crystal & system & method & remark & Δ$_{r}$E for separately adsorbed species [eV] \\
\hline
surface reaction NH$_{3}$_ads → NH$_{2}$_ads + H_ads on Mo(110) with 1.8 × 10¹⁴ cm⁻² of preadsorbed CH$_{2}$CHCH$_{2}$ & periodic surface cell of 1.12 square nanometres & rev-vdW-DF2 & not checked against measurements & -0.98 \\
dissociation of adsorbed RuO$_{3}$(OH) into adsorbed RuO$_{4}$ and H on Ru(0001) & - & rev-vdW-DF2 & this method puts whole depositions too far uphill & 0.10 \\